Computed values

Crystal & Space group & Case & Functional & Result \\
\hline
cubic HfScIr₂ & Pm3̄m & - & PBEsol & density of states within about 0.4 eV of the Fermi level 0.701 states/eV per atom; highest zone-centre vibration of the computed cell 295.2 cm⁻¹; energy relative to the Fm-3m order 4.704 meV/atom \\
Sc2S2Se & Immm & - & GLLB-SC & mean electron effective mass 0.50 electron masses \\
tetragonal PtNi₂Ga & I4̄m2 & at 10 GPa & PBEsol & density of states within about 0.2 eV of the Fermi level 1.187 states/eV per atom; mean Fermi velocity 2.287 10⁵ m/s \\
FeCoGa & P63/mmc & - & EV93 & density of states within about 0.2 eV of the Fermi level 0.669 states/eV per atom; spin polarisation near the Fermi level -34.20 %; largest spin moment on one atom 2.525 μB \\
CdHg2S3 & Cc & - & GAM & median energy of the optical transitions 3.322 eV \\
monoclinic SrBa₂YTe₄ & P2/m & on the lattice of SrCa2YTe4 & PBEsol & elastic Debye temperature 225.2 K \\
Mg6Si2NF & Fm-3m & - & TPSS & formation energy -0.68 eV per atom \\
trigonal MgZn₅Se₂Te₄ & P3m1 & on the lattice of MgCd5Se2Te4 & PBEsol & elastic constant C33 55.64 GPa; elastic constant C44 16.17 GPa \\
rhombohedral RuBi₆O₁₂ & R3̄ & - & HSE06 & largest spin moment on one atom 1.710 μB \\
trigonal Nb₂Ti₃Cu₄ & P3̄m1 & on the lattice of Nb2Ti3Mo4 & rSCAN & density of states within about 0.2 eV of the Fermi level 1.393 states/eV per atom \\
cubic Pt₃Tl₇ & Im3̄m & - & PBEsol & volume 23.1 Å³ per atom \\
rhombohedral GaAl₃BN₅ & R3m & - & PBEsol & calculated smallest direct gap 3.155 eV \\